We ran r2SCAN on r2SCAN+rVV10 geometries on 2H-WSe2 (P63/mmc) with As on 1.56% of the Se sites (5.0×10²⁰ cm⁻³) (bulk layered crystal, periodic array of neutral dopants, at the undoped r2SCAN+rVV10 lattice, no spin-orbit coupling) (remark: the same calculation in HSE06 missed its lab check; the sampled k-points may miss some valleys) and found that its hole optical effective mass is 0.940 mₑ and its ħω_p is 0.860 eV. When C on N's site in wurtzite AlN (P63mc) (charge -1, no free-carrier scattering, 1e20 defects/cm³, averaged over directions) is calculated with r2SCAN + T-matrix and Boltzmann transport (remark: this method missed its lab check on dopants that give free carriers; the defect's scattering is probably a little low; the change in the bonds probably reaches beyond the atoms calculated), the phonon thermal conductivity at 300 K with defect-induced force-constant changes but no mass difference is 300 W/(m·K). When CHCC dissociation into CH and C2 on the Si-terminated (011) surface of IrSi (lattice axes b < a < c) is calculated with optB88-vdW//rev-vdW-DF2 (remark: the same calculation in rev-vdW-DF2 missed its lab check), the activation energy from the adsorbed reactant is 1.47 eV. We ran r2SCAN+rVV10 on a single Co adatom on monolayer h-BN (remark: this method missed its lab check on metal adatoms) and found that its energy change on adsorbing an isolated atom on the surface (negative if bound) is -0.750 eV. When an ordered monolayer of the phosphonic acid C2H7O3P (R-PO(OH)2 → RPO3H* + ½ H2, R = ethyl) on unmodified copper (111) (Γ = 3.64 molecules nm⁻², 1/cell) is calculated with optB88-vdW on rev-vdW-DF2 geometries (remark: not checked against measurements), the ΔE_rxn per molecule (vs uncoated surface + gas, negative if favourable) is -1.58 eV. We ran optB88-vdW//rev-vdW-DF2 on the reaction CH3NHCHCH2* → CH3NHCCH2* + H* on Co(0001) (remark: not checked against measurements) and found that its reaction energy with each species adsorbed separately is 0.01 eV. When the gas-phase dissociative ionization e⁻ + ZnMe → Zn + CH3⁺ + 2 e⁻ is calculated with PBE0-D3(BJ)//ωB97X-D3(BJ) (remark: not checked against measurements), the thermochemical threshold E_th(0 K) is 10.69 eV. When a metal with a share of the trapped electrons at an O vacancy (charge 0) in amorphous In-Ga-Zn oxide (In:Ga:Zn = 1:3:2) is calculated with LAK ΔSCF on r2SCAN geometries (remark: not checked against measurements; a learned potential made the glass), the XPS binding-energy shift of In 3d from the indium average in the defect-free film (highest value among 7 sites where the probed atom is In) is 0.10 eV, the dispersion (1 s.d.) of indium 3d core-level shifts among the 7 such sites occupied by indium is 0.24 eV, the mean Zn 2p core-level binding-energy shift over 4 Zn sites (relative to the Zn mean in the defect-free film) is -0.14 eV, the lowest Zn 2p chemical shift from the mean zinc binding energy in the defect-free film (4 sites where the atom is zinc) is -0.21 eV, the XPS binding-energy shift of Zn 2p from the zinc average in the defect-free film (highest value among 4 sites where the probed atom is Zn) is -0.02 eV and the dispersion (1 s.d.) of zinc 2p core-level shifts among the 4 such sites occupied by zinc is 0.08 eV. When a gain peak (mostly the C-H stretch of CH3 bonded to N; the 2nd highest in wavenumber of 4 such) in the infrared difference spectrum (after less before, reacting groups only, field normal to the surface, 20 cm-1 line width) of the step Hf(NMe2)4 → Hf(NMe2)3* + NMe2* on Ru(0001) (clean) (1.0 nm² surface cell) is calculated with r2SCAN+rVV10 (remark: not checked against measurements; the product may have lower forms), the increase in infrared intensity per cell (equivalent single line of the same height) is 44 km/mol. When gaseous BHEt2 (name: diethylborane) is calculated with B2GP-PLYP-D3(BJ)//ωB97X-D3(BJ), the vertical ionization energy is 10.47 eV and the adiabatic ionisation energy is 9.54 eV. We ran ωB97M-V/SMD//B3LYP-D4 with no outer waters on aqueous [Zn(C8H4O4)(H2O)5] (octahedral, singlet, ligand bound by 1 carboxyl O; ligand, in any protonation state: phthalate) and found that its Wiberg bond order between zinc and the coordinated carboxyl oxygen is 0.14, its Zn–O_w Wiberg bond index (min) is 0.10 and its maximum Zn–OH₂ Wiberg bond index is 0.11. When gaseous YCl3⁺ (doublet, cation of: yttrium trichloride) is calculated with ωB97X-D3(BJ), the vibrational wavenumber in the harmonic approximation (mode 1 out of 6, lowest first) is 65 cm-1, the vibrational wavenumber in the harmonic approximation (mode 2 out of 6, lowest first) is 66 cm-1, the vibrational wavenumber in the harmonic approximation (mode 3 out of 6, lowest first) is 213 cm-1, the vibrational wavenumber in the harmonic approximation (mode 4 out of 6, lowest first) is 263 cm-1, the vibrational wavenumber in the harmonic approximation (mode 5 out of 6, lowest first) is 369 cm-1 and the vibrational wavenumber in the harmonic approximation (mode 6 out of 6, lowest first) is 437 cm-1.